AlW6 (Fmmm) | EAM (force field) | Voigt–Reuss–Hill shear modulus 102.0 GPa | modulus of elasticity (Hill average) 265.5 GPa
Sn$_{2}$CdSeTe$_{2}$ (#11) | PET-OMat-S (machine-learned potential) | compression modulus 35 GPa
AuIn$_{4}$ (#68), sheared by +3% between the [001] and [010] axes | MACE-MPA-0 (machine-learned potential) | E$_{strained}$ − E$_{unstrained}$ 0.179 meV/atom | shear stress σ$_{s}$ 0.073 GPa
In$_{2}$GaAl$_{2}$Sb$_{5}$ (#8) | DFT-PBEsol | volume 30.9 A^3/atom
PbGeAs2 (R3m) | PBEsol+D3(BJ) (remark: doubtful: it includes the strain energy of another functional's geometry) | ΔE$_{f}$ 0.26 eV/atom
RhPt (R-3m) | DFT (LDA) (remark: doubtful) | c 13.21 Å
simple cubic Sb | PW91+SOC (remark: doubtful) | electronic DOS in a window of about ±0.2 eV centered on the Fermi energy 0.515 states/eV per atom
2H-WSe$_{2}$ | HSE06@PBE | calculated energy band gap 1.43 eV; vs lab value: band gap = 1.2 eV (n-type)